Simulation summary

Compound	System	Functional	Remark	Result
Si substituting for Al at the (211) twin boundary in θ-CuAl2	solute coverage 1.36 atoms/nm²	r2SCAN	may include another fault beside the boundary	nearest-neighbour Si–Cu spacing (minimum) 2.40 Å; nearest-neighbour Si–Al spacing (minimum) 2.63 Å; silicon solute charge by Bader partitioning -1.15 e; normal expansion relative to the clean grain boundary -0.03 Å
gas-phase reaction AlH2(OSiMe3) → AlH + SiMe3(OH)	-	transition-state theory on CCSD(T)//PBE0-D3(BJ)	not checked against measurements	log10 k_uni (s⁻¹) in the high-pressure limit at 200 °C -21.9; log10 k_uni (s⁻¹) in the high-pressure limit at 300 °C -15.8; log10 k_uni (s⁻¹) in the high-pressure limit at 400 °C -11.5